First-principles data

[DFT-PBEsol] AgBaB₃O₆ (C222₁): formation energy = -2.26 eV per atom